crystal & space group & system & functional & remark & specific surface energy [J/m2] \\
\hline
MgCo$_{6}$Ge$_{6}$ & P6/mmm, hexagonal & (20$\bar{2}$1) slab, NM calculation & DFT-r2SCAN & - & 1.64 \\
ZnBe$_{3}$Te$_{4}$ & P$\bar{4}$3m, cubic & (331) slab & DFT-r2SCAN & - & 0.53 \\
Sb2O5 & C2/c & (110) surface & DFT-r2SCAN & - & 1.11 \\
Mg2OsCu3 & R-3m & (10-11) surface & DFT-r2SCAN & - & 1.52 \\
VGa$_{15}$Bi$_{8}$P$_{8}$ & C2, monoclinic & (011) slab & r2SCAN+rVV10 & - & 0.72 \\
Zn$_{2}$InSbO$_{6}$ & R3, rhombohedral & (11$\bar{2}$0) slab & DFT-r2SCAN & - & 1.49 \\
Ga16Mo7SeO48 & Fmmm & (100) surface & DFT-r2SCAN & may be polar & 0.82 \\
CuHg2BSe4 & I-4 & (100) surface & r2SCAN+rVV10 & - & 0.46 \\
SrMg & Pm$\bar{3}$m, cubic & (110) slab & r2SCAN+rVV10 & - & 0.60 \\
MgC$_{20}$N$_{2}$F$_{28}$ & P$\bar{1}$, triclinic & (011) slab & r2SCAN+rVV10 & - & 0.11 \\
Ni$_{2}$CuIn & I4/mmm, tetragonal & (100) slab, NM calculation & DFT-r2SCAN & - & 1.67 \\
Sr$_{8}$LaZr$_{7}$O$_{24}$ & P$\bar{1}$, triclinic & (11$\bar{1}$) slab & DFT-r2SCAN & - & 1.12 \\
Ag$_{2}$CdSiTe$_{4}$ & I$\bar{4}$, tetragonal & (001) slab & r2SCAN+rVV10 & may be polar & 0.52 \\
Ca$_{2}$ZnAs$_{2}$ & Cmc2$_{1}$, orthorhombic & (010) slab & DFT-r2SCAN & - & 0.86 \\
GeAs$_{4}$Te$_{7}$ & P$\bar{3}$m1, trigonal & (0001) slab & DFT-r2SCAN & - & 0.05 \\
Sr$_{3}$NiZn$_{2}$ & Pnma, orthorhombic & (101) slab, NM calculation & r2SCAN+rVV10 & - & 0.64 \\
β-K2SO4-type Rb$_{2}$MoO$_{4}$ & - & (210) slab & r2SCAN+rVV10 & - & 0.40 \\
Hf$_{3}$Cu$_{4}$Ge$_{2}$ & P$\bar{6}$2m, hexagonal & (21$\bar{3}$1) slab & DFT-r2SCAN & - & 2.02 \\
In$_{3}$SbSe$_{2}$ & I4/mmm, tetragonal & (110) slab & r2SCAN+rVV10 & - & 0.42 \\
VFe$_{3}$Al$_{2}$ & P$\bar{3}$m1, trigonal & (11$\bar{2}$2) slab & DFT-r2SCAN & - & 2.45 \\
PdGe15Te8Se8 & P1 & (11-1) surface & DFT-r2SCAN & - & 0.34 \\
Ce$_{2}$PI$_{2}$ & P$\bar{3}$m1, trigonal & (0001) slab & r2SCAN+D4 & - & 0.03 \\
HfTi$_{2}$O$_{6}$ & C2/m, monoclinic & (110) slab & r2SCAN+rVV10 & perhaps lowered by a distortion & 1.09 \\
RuIr$_{8}$As$_{23}$ & Pm, monoclinic & (010) slab & DFT-r2SCAN & - & 1.16 \\
Hg5SeS4 & R3m & (10-11) surface & DFT-r2SCAN & - & 0.28 \\
Y$_{16}$Al$_{15}$TiO$_{48}$ & P$\bar{1}$, triclinic & (112) slab & DFT-r2SCAN & - & 1.65 \\
Y4PbS2 & Cmcm & (012) surface & r2SCAN+rVV10 & - & 1.15 \\
Hf$_{5}$Ge$_{4}$ & Pnma, orthorhombic & (101) slab & DFT-r2SCAN & - & 1.68 \\
CuCd$_{2}$AlTe$_{4}$ & I$\bar{4}$2m, tetragonal & (101) slab & r2SCAN+rVV10 & - & 0.48 \\
N-Nb2O5 & C2/m & (001) surface & DFT-r2SCAN & - & 0.59 \\
Nd3MgIn2 & P-3m1 & (10-10) surface & DFT-r2SCAN & - & 1.02 \\
cubic perovskite CsCdF3 & Pm-3m & (210) surface & DFT-r2SCAN & - & 0.56 \\